DFT results

a single Rh adatom at an A-type step on Rh(111) with 50% Ag in the edge row, at every other site was studied in DFT (PBEsol) (remark: the adatom is metastable, as it's lower once it enters or rearranges the surface; the added element's arrangement is assumed), where its distance to the nearest Rh atom (at the step's foot) equals 2.48 Å, its Bader charge (at the step's foot) equals -0.02 e and its magnitude of its Hirshfeld spin moment (at the step's foot) equals 0.00 μB.